Pb2GeSe4 (No. 40)
functional: r²SCAN
directionally averaged hole effective mass (harmonic mean): 0.662 mₑ